Compound & Method & Remark & Result \\
\hline
asymmetric 21.8° grain boundary (1 -5 3)/(1 -17 5) (Σ21) in fcc Al & RPBE & not checked against measurements; sensitive to the k-points & grain boundary formation energy 0.42 J m-2 \\
(109)[010] symmetric tilt grain boundary in MoSi$_{2}$ with the C11b structure & PBEsol & not checked against measurements & σ$_{GB}$ (grain boundary energy) 1.966 J m-2 \\